DFT results

Calculations on a Si monovacancy next to an O atom occupying a C lattice site (VSi–OC) in 4H-SiC (4H polytype, charge 0, spin 1, on the hexagonal site of C and the quasi-cubic site of Si, about Cs symmetry, nucleus: Si with 4 C at 1.84 to 1.90 Å, 1.84 Å from the atom with the most spin, mean of 2 alike) with DD-PBE0 on HSE06 geometries yield a spin density integrated over the atom's Voronoi cell of 0.017 electrons.

With optB88-vdW//rev-vdW-DF2, we obtain for Rh(C2H5)F5* + H* -> RhF5* + C2H6* on Rh (111) (remark: this method puts whole depositions too far uphill) a Δ_rE for separately adsorbed species of -0.42 eV.

With rev-vdW-DF2//r2SCAN+rVV10, we obtain for the reaction Al* + 3 F* + 2 CH4(g) → Al vacancy + AlF(CH3)2(g) + 2 HF(g) at a top Al atom (originally bonded to 2 O and 2 F) on amorphous Al2O3 with 7.2 F per nm² (1.11 nm² cell) (remark: r2SCAN+rVV10 missed its lab check on which materials etch; one patch of a glass that a learned potential made; the surface is metastable, as it has a lower form) an overall reaction energy, normalized per atom removed of 6.39 eV.

With r2SCAN+rVV10, we obtain for the antipolar Pbca phase of ZrO2 with 6.25% Si substitution on the cation sublattice (lattice-matched to the polar phase's (001) plane under -2% biaxial strain, own minimum-energy orientation, cation disorder from a single Zr30Si2O64 SQS) a Si effective coordination number of 4.7, a mean bond distance of Si to its bonded neighbours of 1.757 Å, a Zr effective coordination number of 6.7, a mean bond distance of Zr to its bonded neighbours of 2.138 Å, an O effective coordination number of 3.2 and a mean bond distance of O to its bonded neighbours of 2.091 Å.

Calculations on Te on Si's site next to interstitial H in diamond cubic Si (Fd-3m) (charge +1, C3v symmetry) with PBEsol at r2SCAN's lattice yield a H-Si bond distance at the defect in the 64-site cell with one k-point of 1.564 Å.

With rev-vdW-DF2//r2SCAN+rVV10, we obtain for trisilylamine adsorbed on α-cristobalite SiO2(101) with 4.9 single silanols per nm² (adsorbed as the whole molecule, 0.61 per square nanometre) (remark: the same calculation in r2SCAN+rVV10 missed its lab check) an adsorption energy (negative if bound) of -0.44 eV.

With r2SCAN meta-GGA, we obtain for a Zn atom (bonded to 4 O; 2.75 Å from the defect) at interstitial H (charge -1; as H on metal; nearest metals Zn at 1.6 Å, Zn at 2.7 Å, Zn at 2.8 Å, Zn at 3.0 Å and Zn at 3.2 Å) in amorphous GaZnO_x (Ga/Zn = 1/5) (remark: not checked against measurements; a learned potential made the glass; usually not the lowest form at this charge; includes a lasting rearrangement of the glass; without the cell's charged background, about 0.2 eV higher per unit of positive charge; with the core hole its sign may differ) an initial-state Zn 1s core-level binding energy shift relative to the Zn average in the defect-free film of 0.24 eV and an initial-state ΔBE(Zn 1s) vs. the same atom without the defect of -0.03 eV.

Calculations on Hf dopant on the Zr site at the 180° (010) domain wall in orthorhombic Pca2_1 Hf0.5Zr0.5O2 (tetragonal pattern preserved, polar layers aligned, layered cation ordering alternating along c, charge state 0, defect at (0.5, 0, 0.5) in the nonpolar parent cell, one defect per 53 Å² of wall area, wall motion with O remaining inside its cation tetrahedron) with HSE06 on r2SCAN+rVV10 geometries (remark: not checked against measurements) yield an energy barrier for the domain wall to step through the defect in the easier direction of 0.167 eV, an activation energy for the domain wall to step through the defect (harder direction) of 0.183 eV, an E_a for domain-wall motion past the defect (overall, easy direction) of 0.188 eV, an overall barrier to wall passage through the defect, higher-barrier direction of 0.190 eV and an intrinsic domain-wall motion barrier (no defect) for the same wall area of 0.145 eV.

Calculations on gaseous MoCpH(CO)2 (name: dicarbonyl(cyclopentadienyl)hydridomolybdenum) with binary-encounter-Bethe (BEB) theory on Hartree-Fock orbitals with an ωB97M-V threshold (remark: not checked against measurements; Hartree-Fock's electronic state may differ from DFT's; a ground state's spin is unsure) yield a total electron impact ionisation cross-section at 8 eV of 0.127 Å², a total electron impact ionisation cross-section at 10 eV of 0.800 Å², a total electron impact ionisation cross-section at 12 eV of 2.08 Å², a total electron impact ionisation cross-section at 15 eV of 4.02 Å², a total electron impact ionisation cross-section at 20 eV of 7.99 Å² and a total electron impact ionisation cross-section at 30 eV of 14.5 Å².

With r2SCAN+rVV10//rev-vdW-DF2, we obtain for Mo((CH3)3CN)Cl adsorbed on Mo(110) (remark: the same calculation in rev-vdW-DF2 missed its lab check) a formation energy with Mo(s), CH4(g), NH3(g), HCl(g) and H2(g) as reference species of 0.11 eV.

With HSE06 hybrid DFT, we obtain for an O vacancy with added H near the interface of amorphous Al2O3 on amorphous In3GaZn2O8 (0.4 Å into the amorphous Al2O3 from interface 1) (remark: one site in one model; one charge is only metastable; the passivant doesn't stay bonded at the defect; includes a wider rearrangement of the stack; its depth differs with its charge; this method missed its lab check) an E_t − E_v (+3/+1), a-In3GaZn2O8 of 3.17 eV.

With PBE0-D3(BJ), we obtain for the gas-phase reaction GeEt4 + HF → GeEt3F + C2H6 a reaction enthalpy ΔH_r at T = 298 K of -91.0 kJ/mol and an entropy of reaction at 298 K and 1 bar of 24 J/(mol K).

With harmonic transition-state theory on optB88-vdW//rev-vdW-DF2, we obtain for the reaction W((CH3)3CN)2(N(CH3)2)2* + O* → W(CH3C(CH2)(CH3)N)((CH3)3CN)(N(CH3)2)2* + OH* on W(110) (remark: the same calculation in rev-vdW-DF2 missed its lab check on barriers) a log10 of the forward rate coefficient in s⁻¹ per surface site at 200 °C, for unit coverages of the reactants of -2.9, a log10 of the forward rate coefficient in s⁻¹ per surface site at 300 °C, for unit coverages of the reactants of -0.2, a log10 of the forward rate coefficient in s⁻¹ per surface site at 400 °C, for unit coverages of the reactants of 1.7 and a log10 of the site-normalized backward rate constant in s⁻¹ at unit coverages, 300 °C of 5.9.

Calculations on the gas-phase reaction Al(dmp)3 → Al(dmp)2 + dmp (dmp: 3-dimethylaminopropyl) with r2SCAN-D4//PBE0-D3(BJ) (remark: not checked against measurements) yield a bond dissociation energy at 298 K (as an enthalpy) of 300.4 kJ/mol.

With a collision-limit estimate on r2SCAN-D4//PBE0-D3(BJ), we obtain for the gas-phase reaction AlH2(NMe2) → AlH(NMe2) + H (remark: not checked against measurements) an upper limit of log10 k∞ (k∞ in s⁻¹) at 200 °C of -20.7, an upper limit of log10 k∞ (k∞ in s⁻¹) at 300 °C of -14.1 and an upper limit of log10 k∞ (k∞ in s⁻¹) at 400 °C of -9.5.

With r2SCAN meta-GGA, we obtain for an O atom (bonded to 1 In, 1 Ga and 1 Zn; 3.27 Å from the defect) at an O vacancy (charge 0; the missing O was bonded to 2 In, 1 Ga and 1 Zn; nearest metals In at 1.8 Å, Zn at 1.9 Å, Ga at 2.2 Å, In at 2.7 Å and Zn at 3.2 Å) in a-InGaZnO4 (remark: such values missed their lab check; a learned potential made the glass) a ¹⁷O quadrupole coupling constant (C_Q) of 4.21 MHz and an asymmetry η_Q of the quadrupole coupling tensor of 0.62.

Calculations on a perovskite (SrTiO3)_4 cell with 1 O missing and Y occupying 2 of the Ti positions (most favorable arrangement found, cell and ions relaxed, space group Pm, pseudo-cubic axes with a ≤ b ≤ c, monodomain fixed-strain response at 0 K) with r2SCAN+rVV10 with PBEsol's Born charges and ε∞ (remark: this method missed its lab check; omits the quantum motion that keeps real SrTiO3 non-polar) yield a minimum principal static relative permittivity of 16.5, a middle eigenvalue of the static dielectric tensor of 19.1 and a static dielectric constant ε_s (largest principal component) of 26.3.

Calculations on an In atom (bonded to 5 O; 3.92 Å from the defect) at interstitial H (charge -1; as a hydroxyl; nearest metals Zn at 2.3 Å, Zn at 2.4 Å, In at 2.5 Å, Zn at 2.8 Å and Zn at 3.1 Å) in non-crystalline In–Ga–Zn oxide with [In]:[Ga]:[Zn] = 1:1:2 with r2SCAN meta-GGA (remark: such values missed their lab check, which had only other elements; a learned potential made the glass; metals trap two of the electrons, and in HSE06 such forms are almost never as stable as charge +1; the sign means little, as η is near 1) yield a C_Q(¹¹⁵In) of -211 MHz and an asymmetry η_Q of the quadrupole coupling tensor of 1.

With ωB97X-D3(BJ), we obtain for the precursor complex in the gas-phase ligand metathesis of MoO2Cl2 with AlH(CH3)2 giving MoH(O)2Cl and Al(CH3)2Cl (total electron spin 0) a relative entropy at 298 K and 1 bar (vs. separated reactants) of -180.6 J/(mol K), a r(Mo–Al) for the extra bond linking the two reactants of 2.86 Å, a Mo-Al Mayer bond order (extra bond between the reactants) of 0.19, a r(O–Al) for the extra bond linking the two reactants of 1.95 Å, an O-Al Mayer bond order (extra bond between the reactants) of 0.48 and an overall charge on the first reactant's atoms by Hirshfeld (stockholder) partitioning of 0.08 e.

Calculations on the first intermediate in the aqueous cleavage of the Si-O bond of Si(OSi(OH)3)2(OH)-OSi(OH)3 (a cluster model of SiO2) by acid hydrolysis with H3O⁺ (3 further explicit waters, etchant at 1 mol/L, associative path; at this point: adduct) with B3LYP-D4/C-PCM yield a Si–O distance to the leaving group of 1.758 Å.

Calculations on Sb adsorbed on free-standing single-layer 2H-MoTe2 with r2SCAN+rVV10 (remark: not checked against measurements) yield a neutral defect formation energy relative to bulk Sb of 2.39 eV.

With r2SCAN meta-GGA, we obtain for a Mo interstitial defect (Mo_i) in sphalerite ZnSe (remark: the spin is unsure; a lower state may be missing) an on-site magnetic moment of Mo in the +1 charge state, integrated over the PAW sphere of 0.82 Bohr magnetons.

With PBEsol on HSE06 geometries, we obtain for a H interstitial defect next to a N monovacancy (H_i–V_N) in sinoite (Si2N2O) (q = +1, S = 1/2, approximately C1 symmetry) (remark: this charge is never the stable one) a spin population summed over all H atoms of 0.20 electrons, a spin population summed over all N atoms of 0.22 electrons, a spin population summed over all O atoms of 0.08 electrons and a spin population summed over all Si atoms of 0.49 electrons.

With transition-state theory on HSE06-D3(BJ)//r2SCAN+rVV10, we obtain for the reaction Si2H6(g) → SiH3* + SiH3* (dissociative adsorption) at the two atoms of one dimer (bare Si and bare Si) on otherwise H-covered Si(001)-2×1, with one Sb atom in the nearest like top site that isn't bonded to the site (no H on Sb, 2.36 nm² cell) (remark: r2SCAN+rVV10 missed its lab check on barriers) a log10 of the gas-surface reaction rate in s⁻¹ per free site at a reactant gas pressure of 1 Torr and 400 °C of 2.5, a log10 of the gas-surface reaction rate in s⁻¹ per free site at a reactant gas pressure of 1 Torr and 600 °C of 2.5, a log10 of the gas-surface reaction rate in s⁻¹ per free site at a reactant gas pressure of 1 Torr and 800 °C of 2.5, a log10 of the gas-surface reaction rate in s⁻¹ per free site at a reactant gas pressure of 1 Torr and 1000 °C of 2.5, a log10 k (s⁻¹) for barrier crossing from the adsorbed state, 400 °C of 8.7 and a log10 k (s⁻¹) for barrier crossing from the adsorbed state, 600 °C of 9.7.

Calculations on the decomposition of adsorbed BHOC(CF3)(CHC(CF3)(O)) to adsorbed hfac and BH on Ir(211) (hfac: hexafluoroacetylacetonate) with harmonic transition-state theory on rev-vdW-DF2 (remark: this method missed its lab check on barriers) yield a log10 of the forward rate constant in s⁻¹ at 200 °C of 3.8, a log10 of the forward rate constant in s⁻¹ at 300 °C of 5.4, a log10 of the forward rate constant in s⁻¹ at 400 °C of 6.6 and a log10 of the site-normalized backward rate constant in s⁻¹ at unit coverages, 300 °C of 1.6.

With r2SCAN meta-GGA, we obtain for a Ga atom (bonded to 4 O; 2.78 Å from the defect) at interstitial H (charge +1; as a hydroxyl; nearest metals Ga at 2.4 Å, Zn at 2.7 Å, In at 2.7 Å, Ga at 2.8 Å and In at 3.0 Å) in amorphous In-Ga-Zn oxide (In:Ga:Zn = 1:2:1) (remark: such values missed their lab check; a learned potential made the glass) a ⁷¹Ga quadrupole coupling C_Q (eQV_zz/h) of 14.3 MHz and an asymmetry η_Q of the quadrupole coupling tensor of 0.76.

Calculations on the etch step (*N)3SiF + HF(g) + H2O(g) → (*N)2SiF2 + *NH + H2O(g) (HF breaking the Si-N back bond, with H2O as the proton's relay) on amorphous Si3N4 with 4.3 NH2 and 4.3 NH per nm² (at the Si that starts bonded to F at 1.61, N at 1.74, N at 1.74 and N at 1.75 Å, whose 1.74 Å bond breaks, 1.16 nm² cell) with transition-state theory on rev-vdW-DF2//r2SCAN+rVV10 (remark: r2SCAN+rVV10 missed its lab check on barriers; a lower path may exist; its edge-sharing tetrahedra may be unusually reactive; one patch of a glass that a learned potential made; one site of one small amorphous model; the surface is metastable, as it has a lower form) yield a log₁₀ of the surface reaction rate constant k (s⁻¹) from the adsorbed state at 25 °C of -19.2, a log₁₀ of the surface reaction rate constant k (s⁻¹) from the adsorbed state at 250 °C of -5.5 and a log₁₀ of the surface reaction rate constant k (s⁻¹) from the adsorbed state at 600 °C of 1.8.

With DFT (PBEsol), we obtain for LaAu (Pnma) (r2SCAN-relaxed structure, b < c < a) a v_F (Fermi-surface average) of 3.48 ×10⁵ m/s.

Calculations on Al_Ga with added F near the a-Al2O3/a-InGaZnO4 interface (d_int = 2.2 Å (in a-InGaZnO4, from interface #1)) with HSE06 hybrid DFT (remark: one site in one model; a metastable level; the glass itself may hold the carrier; an unsure charge correction; this method missed its lab check) yield an E_t − E_v (0/-1), a-InGaZnO4 of 0.71 eV.

With LAK on r2SCAN geometries, we obtain for a Zn atom (neighbours O at 1.98, 2.02, 2.07, 2.09 and 2.26 Å; nearest metal Zn at 2.87 Å; 4.93 Å from the defect) at an O vacancy (charge +1; the missing O was bonded to 1 In and 2 Ga; nearest metals In at 1.4 Å, Ga at 1.8 Å, Ga at 3.2 Å, Ga at 3.3 Å and Ga at 3.4 Å) in amorphous In-Ga-Zn oxide (In:Ga:Zn = 1:4:1) (remark: not checked against measurements; a learned potential made the glass; the isotropic part lacks core polarization; this form is never the stable one in HSE06) an isotropic HFCC of ⁶⁷Zn of 12.9 MHz, a ⁶⁷Zn HFC tensor principal value of least magnitude of 12.0 MHz, a principal ⁶⁷Zn hyperfine coupling constant of intermediate magnitude of 12.2 MHz and a principal ⁶⁷Zn HFCC (largest in magnitude) of 14.5 MHz.

With HISS, we obtain for a Si atom occupying a Zr lattice site (SiZr) in monoclinic ZrO2 (P21/c) (total magnetic moment 0 μB for q = 0 and 1 μB for q = -1, metastable configuration at q = 0) (remark: the host also self-traps holes; such values missed their lab check) a vertical photoluminescence energy for hole capture at charge -1 of 2.94 eV.

Calculations on an extra Mo atom in amorphous SiO2 (charge +3, mean over cells' lowest sites) with r2SCAN meta-GGA (remark: this method missed its lab check; a learned potential made the glass) yield a NN distance around Mo of 2.04 Å.